{"formula": "C", "sg": "Fd-3m, no. 227", "case": "substitutional zirconium (Zr_C), net spin 0 μB at charge 0 and 1 μB at charge -1", "xc": "r²SCAN", "remark": "such barriers missed their lab check, and real ones can be far lower", "classical barrier for electron capture at charge state 0 (configuration-coordinate diagram) [eV]": 0.11}
{"formula": "H-covered Si(001)-2×1, strained by +1.5% in its plane", "case": "neutral Sb atom on Si's site, 2.44 nm² cell", "xc": "r2SCAN+rVV10", "remark": "this method missed its lab check; a state is metallic, and so sensitive to the k-mesh", "segregation energy from the ninth atomic layer to the top atomic layer (negative if favourable) [eV]": 0.28, "layer-9-to-layer-2 segregation energy, negative for favourable segregation [eV]": -0.11, "E_seg from layer 9 to layer 3 between dimer rows, negative if favourable [eV]": -0.13, "energy to move the atom from the ninth to the third atomic layer below a dimer row, negative if favourable [eV]": 0.06, "surface segregation energy from the 9th to the 4th atomic layer (between dimer rows), negative if favored [eV]": -0.11, "E(layer 4, under a dimer row) − E(layer 9), negative if favorable [eV]": 0.10}
{"formula": "amorphous Ga-Zn mixed oxide with a molar Ga-to-Zn ratio of 2:1", "case": "O atom (bonded to 1 Ga and 2 Zn; 2.45 Å from the defect) at an O vacancy with one H 2.0 Å away (charge -1; as H on metal; the missing O was bonded to 2 Ga and 2 Zn; the metals nearest to the vacant site are Ga at 1.5 Å, Zn at 1.6 Å, Ga at 2.0 Å, Zn at 2.7 Å and Zn at 2.8 Å)", "xc": "LAK on r2SCAN geometries", "remark": "such values missed their lab check; a learned potential made the glass; metals trap two of the electrons", "electric quadrupole coupling constant C_Q of the O-17 nucleus [MHz]": 3.46}
{"formula": "hydroxylated α-Al2O3(0001) surface bearing 15.3 bridging OH per nm²", "case": "reaction O-H* + ZnMe2 → O-ZnMe* + CH4 (first ligand exchange), 1.37 nm² cell", "xc": "r2SCAN+rVV10", "calculated band gap of the thin slab before the reaction step (surface states included) [eV]": 4.97, "calculated thin-slab E_g at the TS including surface states [eV]": 4.12, "calculated band gap of the thin slab after the reaction step (surface states included, any gas-phase product removed) [eV]": 4.75}
{"formula": "Mo3Al", "sg": "Pm-3n, no. 223", "case": "V_Mo–He complex", "xc": "r²SCAN", "remark": "not checked against measurements", "base-10 logarithm of the number of vacancies per host atom needed to bind half of the helium atoms at 100 °C": -48.7, "base-10 logarithm of the number of vacancies per host atom needed to bind half of the helium atoms at 400 °C": -27.1, "base-10 logarithm of the number of vacancies per host atom needed to bind half of the helium atoms at 800 °C": -16.9}
{"formula": "rock-salt MgO supercell with 2 of its 16 Mg atoms replaced by Zn", "case": "one quasi-random cell, stress-free, space group Fmmm, pseudocubic axes a ≤ b ≤ c", "xc": "r2SCAN+rVV10", "remark": "this method missed its lab check", "a-axis soft-mode frequency [cm⁻¹]": 390, "soft phonon frequency for polarization along b [cm⁻¹]": 387, "frequency of the soft mode polarized along c [cm⁻¹]": 387, "soft-mode fraction of the ionic dielectric constant along a": 0.14, "soft-mode fraction of the ionic dielectric constant along b": 0.10, "proportion of the ionic dielectric response along c arising from the soft phonon": 0.10}
{"formula": "low-density amorphous InGaZnO4 (mass density 5.24 g/cm³) containing an H_i defect", "case": "168-atom sample no. 6", "xc": "r2SCAN + transition-state theory", "remark": "a learned potential made the glass; the activation energy is too high, to judge by measurements", "log10 D_0 (cm²/s), q = +1, 100–400 °C": -1.1}
{"formula": "Pd diffusion along the coincidence interface of Cu(111) with Ti-terminated TiN(111)", "case": "matched at 4:3 surface cells, rotated by 30°, TiN strained by -2.4% and -2.4%", "xc": "PBEsol", "remark": "the same calculation in r2SCAN missed its lab check; an idealized interface", "ΔE_sub of Pd relative to the most stable Pd state there [eV]": 0.00, "energy difference between the substitutional Pd–vacancy pair on Cu sites and the most stable state of Pd there [eV]": 1.01}
{"formula": "SiO2/Si3N4", "case": "Si atom (bonded to 1 O at 1.62 Å and 3 N at 1.75 to 1.77 Å; 3.6 Å from the defect's centre; 1.6 Å into the amorphous Si3N4 from the interface) at an N vacancy with added Cl (charge 0; 1.9 Å into the amorphous SiO2 from the interface) in a stack", "xc": "r2SCAN ΔSCF on HSE06 geometries", "remark": "atoms' shifts narrowly missed their lab check; one small model of the interface; atoms move off their sites; the frozen core made Si's shifts 12% too large in test molecules", "ΔBE(Si 2p) vs. the interior mean of defect-free amorphous Si3N4 [eV]": 0.87}
{"formula": "monoclinic HfO2", "sg": "P21/c, no. 14", "case": "tantalum atom occupying a hafnium lattice site adjacent to an yttrium atom occupying a hafnium lattice site (Ta_Hf–Y_Hf), in its lowest form at each charge", "xc": "r²SCAN", "remark": "not checked against measurements", "P_min (q = 0), lowest principal value of the elastic dipole tensor P_ij (P > 0 for expansion) [eV]": 2.4, "second-largest principal component of the elastic dipole tensor for charge state 0 (positive if the defect expands the lattice) [eV]": 4.2, "P_1 in the 0 charge state (elastic dipole principal values ordered P_1 ≥ P_2 ≥ P_3, positive for dilatation of the crystal) [eV]": 7.6}
{"formula": "α-quartz SiO2", "sg": "P3221, no. 154", "case": "carbon atom occupying a silicon lattice site adjacent to a sulfur atom occupying an oxygen lattice site (C_Si–S_O), charge +1, spin 1/2, about C1 symmetry", "xc": "r2SCAN on HSE06 geometries", "total carbon spin population [electrons]": 0.00, "total oxygen spin population [electrons]": 0.14, "total sulfur spin population [electrons]": 0.87, "total silicon spin population [electrons]": 0.00}
{"formula": "O vacancy in amorphous In-Ga-Sn-Zn oxide (In:Ga:Sn:Zn = 2:1:1:2)", "case": "Fermi level at the conduction band minimum, against ½O2", "xc": "HSE06 (relaxed in HSE06)", "remark": "a learned potential made the glass; not checked against measurements", "root-mean-square deviation of the formation energy from its site average, charge +2 [eV]": 0.73}
{"formula": "γ-InSe (R3m) with Cd on 3.12% of the In sites (5.3×10²⁰ cm⁻³)", "case": "bulk layered crystal, periodic array of neutral dopants, site beside 3 Se and 1 In (in its layer's lower half, along z), at the undoped r2SCAN+rVV10 lattice, site symmetry 3m, no spin-orbit coupling", "xc": "TASK on r2SCAN+rVV10 geometries", "remark": "the same calculation in HSE06 missed its lab check; another form is close in energy, and other methods may prefer it", "calculated E_g(charged) − E_g(neutral) for the undoped host with as many holes in jellium [eV]": 0.018, "optical band gap widening (undoped host, same hole concentration, jellium background) [eV]": 0.624, "optical mass m_opt with the acceptors replaced by host atoms and jellium at the same hole count [m0]": 0.581, "unscreened intraband plasma energy ħω_p of the undoped host cell charged with an equal number of holes in jellium [eV]": 1.12}
{"formula": "amorphous In-Ga mixed oxide with a molar In-to-Ga ratio of 2:1", "case": "O atom (bonded to 2 In and 1 Ga at 1.85 to 2.09 Å), defect-free, quenched sample 8", "xc": "LAK on r2SCAN geometries", "remark": "such values missed their lab check; a learned potential made the glass", "electric quadrupole coupling constant C_Q of the O-17 nucleus [MHz]": 4.94}
{"formula": "3C-SiC (space group F-43m) doped with 1.5×10²¹ cm⁻³ Tl occupying 3.12% of the C sites", "case": "periodic array of neutral dopants, at the undoped r2SCAN lattice, no spin-orbit coupling", "xc": "LAK on r2SCAN geometries", "remark": "not checked against measurements", "band velocity relative to the undoped band's, corrected for the dopant array's band folding, valence band, at the level one hole per dopant would reach": 0.93, "unfolded VB spectral weight retention at the one-hole-per-dopant level [%]": 69, "Tl site projection of the valence band at the Fermi level of one hole per dopant [%]": 0.8, "undoped-host share of the valence band on the replaced atom at the Fermi level for one hole per dopant [%]": 2.3}
{"formula": "NbBr5 on Si-terminated NbSi2(10-12) with 7.8 Cl atoms per nm² preadsorbed", "case": "1.53 nm² cell", "xc": "r2SCAN+rVV10//rev-vdW-DF2", "remark": "the same calculation in rev-vdW-DF2 missed its lab check on clean surfaces; the surface itself rearranges; an adsorbed state may be short-lived; it may split as it lands; the layer has a lower arrangement that the search missed; it binds differently on the clean surface", "adsorption energy penalty vs. the clean surface (positive = weaker binding) [eV]": 2.43}
{"formula": "O interstitial defect in the vicinity of the orthorhombic Hf0.5Zr0.5O2(100)/a-Al2O3 interface", "case": "4.4 Å into the amorphous Al2O3 from interface 1, bonded to 3 Al at charge 0, bonded to 3 Al at charge -2", "xc": "r²SCAN", "remark": "one site in one model; a metastable level in HSE06; the defect moves or rebonds away from this site; a charge may be bound only by the small cell; its depth differs with its charge; the same calculation in HSE06 missed its lab check", "CTL (0/-1) relative to the o-Hf0.5Zr0.5O2 VBM [eV]": 1.98}
{"formula": "gaseous InMe(NEt2)", "case": "name: (diethylamido)(methyl)indium", "xc": "binary-encounter-Bethe (BEB) theory on G0W0 levels//ωB97X-D3(BJ)", "remark": "this method missed its lab check", "peak electron-impact TICS [Å²]": 23.0}
{"formula": "V_As near the Al2O3/In0.5Ga0.5As(110) interface", "case": "0.6 Å into the In0.5Ga0.5As from interface 1, the upper (110) face of In0.5Ga0.5As against Al2O3, at a site bonded to 1 Al + 2 Ga + 1 In", "xc": "HSE06", "remark": "one site in one model; this method missed its lab check", "Fermi contact coupling of 115In at the atom carrying the most spin, charge state +2 [MHz]": 2272.9}
{"formula": "H-terminated 4H-SiC(0001) with one H per surface Si", "case": "reaction Si-H* + WF6 → Si-WF5* + HF (ligand exchange on a hydrogen-ended surface), 0.98 nm² cell", "xc": "RPBE//r2SCAN+rVV10", "remark": "not checked against measurements; a lower path may exist; on the hexagonally stacked one of this polytype's two terraces", "E_a (from the adsorbed state) [eV]": 3.55, "saddle-point energy relative to the reactant asymptote [eV]": 3.66, "reverse activation barrier E_a,r with respect to the adsorbed products [eV]": 0.25, "overall energy barrier including desorption (largest rise from any state to a subsequent one) [eV]": 3.66}
{"formula": "aqueous conversion of [Fe(C3H4N2)2(H2O)4]²⁺ (octahedral, quintet, ligand bound by 2 ring N, protonated at ring N ×2) to [Fe(C3H4N2)2(H2O)3]²⁺ (trigonal bipyramidal, quintet, ligand bound by 2 ring N, protonated at ring N ×2)", "case": "balanced by liquid water; ligand, in any protonation state: imidazole", "xc": "PBE0-D3(BJ)/SMD//B3LYP-D4 with no outer waters", "remark": "not checked against measurements", "ΔG° at 25 °C [kJ mol⁻¹]": 4.8}
{"formula": "SiH3N(CH3)2 adsorbate on the Si-terminated (011) surface of IrSi (axis setting b < a < c) precovered with 5.1 F atoms per nm²", "case": "1.57 nm² cell", "xc": "RPBE//rev-vdW-DF2", "remark": "the same calculation in rev-vdW-DF2 missed its lab check on clean surfaces; it may split as it lands; a pose with a barely broken bond is lower; an adsorbed state may be short-lived", "adsorption energy penalty vs. the clean surface (positive = weaker binding) [eV]": 0.14}
{"formula": "wurtzite Al0.67Sc0.33N(0001) film sandwiched between two Mo(110) electrodes under short-circuit boundary conditions", "case": "8 cation planes thick, ordered alloy with zigzag chains of the rarer cation, bcc Mo strained to fit the film, single domain, with Si in place of all the outermost cations at its top interface, polarized toward the top interface, at the interface that the polarization points away from", "xc": "r2SCAN+rVV10", "remark": "not checked against measurements", "number of contacts from film Sc to electrode Mo, normalized by interface area [per nm²]": 14.5, "minimum distance between Sc in the film and Mo in the electrode [Å]": 2.75, "average Sc–Mo contact length (Sc in the film, Mo in the electrode) [Å]": 3.24}
{"formula": "hydroxylated m-ZrO2(001) [7.5 bridging OH nm⁻², 3.7 OH nm⁻² → Cl]", "case": "reaction OH(surface) + HCl(g) → Cl(surface) + H2O(g), 1.07 nm² cell", "xc": "r2SCAN+rVV10", "remark": "not checked against measurements", "coverage-averaged reaction energy, 0 → this coverage [eV]": -0.01, "mean ΔE_rxn from 1.9 nm⁻² up to this coverage [eV]": -0.01}
{"formula": "gaseous Mg(OEt)2", "case": "name: diethoxomagnesium", "xc": "r2SCAN-D4//ωB97X-D3(BJ)", "remark": "not checked against measurements; this method's vertical and adiabatic electronic energies are in an impossible order, so at least one is poor", "vertical IE [eV]": 8.35, "adiabatic ionization potential [eV]": 8.37}
{"formula": "AlN(10-10) with one OH on each surface Al atom and one H on each surface N atom", "case": "surface O atom (bonded to 2 H and Al; donating an H bond to Cl, donating an H bond to O; level with the adsorbate-free surface's top heavy atom) beside intact adsorbed AlCl3, coverage 1.08 per nm²", "xc": "r2SCAN on r2SCAN+rVV10 geometries", "remark": "the surface is metastable, as it has a lower form; a bond of the surface opens", "O Bader charge (ground state) [e]": -1.47, "Bader charge of O with the core hole (hole charge included) [e]": -0.93}
{"formula": "reaction CoCp(CO)2* → Co(CO)2* + (Cp)* on Co/Si-terminated CoSi(100) precovered with 5.1 CH3 per nm²", "case": "1.56 nm² cell", "xc": "harmonic transition-state theory on rev-vdW-DF2", "remark": "this method missed its lab check on clean surfaces' barriers; DFT didn't follow the whole path; may be too fast, as any rise to the separated fragments isn't counted", "log₁₀ of the forward rate constant k_f (s⁻¹) at 200 °C": 1.4, "log₁₀ of the forward rate constant k_f (s⁻¹) at 300 °C": 3.6, "log₁₀ of the forward rate constant k_f (s⁻¹) at 400 °C": 5.1, "log10(s_r) at 300 °C, with s_r the reactive sticking coefficient without blocking by the layer": -0.6}
{"formula": "clean (110) facet of InAs", "case": "etch step PF3(g) → F (on 1 In) + PF2 (on 1 As) (PF3 breaking its P-F bond), 1.57 nm² cell", "xc": "r2SCAN+rVV10", "remark": "the saddle may be that of another motion", "ΔE_ZPE, adsorbed reactant to TS [eV]": -0.04, "zero-point correction to the barrier measured from the separated reactants [eV]": -0.01}
{"formula": "hexagonal La2O3", "sg": "P-3m1", "case": "N on O's site next to N on O's site, charge +1, spin 1/2, on the O site with 6 La at a mean 2.73 Å and the O site with 4 La at a mean 2.39 Å, about Cs symmetry, nucleus: O with 4 La at 2.36 to 2.46 Å, 4.8 Å from the atom with the most spin", "xc": "DD-PBE0 on HSE06 geometries", "remark": "this charge is never the stable one", "isotropic part of the ¹⁷O hyperfine tensor [MHz]": -3.19, "A_dip(¹⁷O) (A∥ = A_iso + 2A_dip) [MHz]": -0.84, "¹⁷O quadrupole coupling constant [MHz]": -0.47, "N↑ − N↓ in the atom's Voronoi cell [electrons]": 0.005}
{"formula": "aqueous cleavage of the Si-C bond of SiF3-CF3 (a cluster model of a low-k film, as made or after a plasma) by HF", "case": "3 further explicit waters, etchant at 1 mol/L, associative path", "xc": "ωB97M-V/C-PCM//B3LYP-D4", "remark": "this method missed its lab check; no saddle was found, so a constrained structure stands in for it; in ωB97M-V/SMD it lies below a neighboring minimum, so is no barrier from that side", "Gibbs activation energy ΔG‡ of TS1 measured from the separate reactants (2 H transfers with formation of the Si-F bond, 25 °C) [kJ mol⁻¹]": 35.8}
{"formula": "orthorhombic Hf0.5Zr0.5O2(100) film on an amorphous SiO2 substrate", "case": "Hf atom (bonded to 6 O at 1.94 to 2.54 Å and 1 H at 2.10 Å; bonded to the added H; 1.3 Å into the orthorhombic Hf0.5Zr0.5O2 from the interface) at an O vacancy with added H (charge -1; 0.3 Å into the amorphous SiO2 from the interface) in a stack", "xc": "HSE06 ΔSCF", "remark": "atoms' shifts narrowly missed their lab check; one small model of the interface; the alloy is an ordered stand-in; atoms move off their sites; the frozen core made Hf's shifts 21% too large in test molecules", "Hf 4f core-level shift vs. the average line in pristine orthorhombic Hf0.5Zr0.5O2 [eV]": -0.75}
{"formula": "clean rutile TiO2 (110) surface", "case": "ordered monolayer of the thiol C12H10S (R-SH → RS* + H*, R = biphenyl-4-yl, H* on a surface anion), 3.49 molecules per nm², 2 per cell", "xc": "r2SCAN+rVV10 on rev-vdW-DF2 geometries", "remark": "this kind of calculation missed its lab check; sensitive to the slab's thickness; such changes were mostly too negative", "ΔWF upon coating (vacuum-level offset, band bending not included) [eV]": -0.76}